DFT results

Formula & Space group & Case & Theory & Remark & Result \\
\hline
Ge₂K₂O₇Zr & C2/c & small electron polaron & r²SCAN & - & trapping energy 0.70 eV; level below conduction band 2.96 eV; distortion energy 2.26 eV; hopping barrier 0.70 eV \\
N₆Sc₅Y & C2/m & Zr_Y, at the allowed chemical potentials that minimize its formation energy & r2SCAN with HSE06 band edges & further charges may be stable; Its formation energy is below zero at every Fermi level, so either the crystal takes up this defect in bulk, or a competing phase that would limit it isn't listed & formation energy with Fermi level at valence band top (charge +1) -1.65 eV; formation energy with Fermi level at valence band top (charge 0) -0.69 eV \\
Pr4Ga2O9 & P21/c & Pr vacancy, site 4e at 0.17 0.62 0.57 & r2SCAN with HSE06 band edges & further charges may be stable; 4f levels left out & transition level above valence band (-1/-3) 1.78 eV; transition level below conduction band (-1/-3) 3.37 eV \\
cesium tetrathioarsenate & Pnma & V_S, Wyckoff position 4c at (0.21, 0.25, 0.75) & DD-RSH-CAM & further charges may be stable; From another starting structure this defect rearranged the whole cell, so a lower form exists, its energies are upper limits, and its levels may be wrong & transition level above valence band (+2/+1) 0.99 eV; transition level below conduction band (+2/+1) 3.84 eV; transition level above valence band (+1/0) 1.81 eV; transition level below conduction band (+1/0) 3.01 eV \\